Computed values

Crystal; Symmetry; System; Theory; Remark; Result
Zr3TiVN5(010) surface; Imm2; 8.9 Å thin film; DFT-PBEsol; "not the ground state; doubtful"; net spin moment 0.02 Bohr magnetons per atom
In3AlAs3Sb; Pmm2; neutral In vacancy (next to 3 As and 1 Sb), 32-atom cell, from the pure elements; optB86b-vdW; doubtful: it includes the strain energy of another functional's geometry; formation energy E_f 2.66 eV
Sr2SnO4; Cmce; substitutional Te impurity at the Sn site (Te_Sn), substitution level 1/4; hybrid DFT (HSE06); doubtful: it includes the strain energy of another functional's geometry; substitution energy 3.38 eV
L12 TiCo3; Pm-3m; (311) surface, 4.3 Å film; DFT (r2SCAN); doubtful; "mean NN distance 2.341 Å; separation of the film's two opposite outermost atomic planes 3.203 Å; minimum interatomic distance 2.278 Å"
SiGe; Fmmm; -; HSEsol; -; calculated minimum direct band gap 0.688 eV
Cd2Zn3S4Se(100) surface; Imm2; 7.9 Å thin film; DFT (r2SCAN); -; surface energy 0.45 J/m2
Nb3Se4(0001) surface; P6_3/m; 3.4 Å thin film; DFT-PBEsol; -; DOS near EF (about ±0.2 eV) 0.927 states/eV per atom
Sc2GaSn3(101) surface; I4_1/amd; 8.2 Å thin film; DFT (r2SCAN); -; "mean NN distance 2.896 Å; separation of the film's two opposite outermost atomic planes 6.984 Å; minimum interatomic distance 2.782 Å"
Y6As3TeS2; C2/m; neutral Te-on-As antisite (site 1 of 2), 36-atom cell; hybrid DFT (HSE06); -; DOS near EF (about ±0.4 eV) 0.298 states/eV per atom
Cs2SnBr2Cl2I2; Fmmm; -; DFT (r2SCAN); -; electron effective mass 0.41 m_e
SrGa4O7; C2/c; -; hybrid DFT (HSE06); -; "calculated widest band gap in the vicinity of the Fermi level 4.368 eV; calculated HOMO-LUMO energy gap ΔEHL 4.368 eV"
Ba2CuPoO6; Fm-3m; -; BLYP; -; DOS near EF (about ±0.4 eV) 0.324 states/eV per atom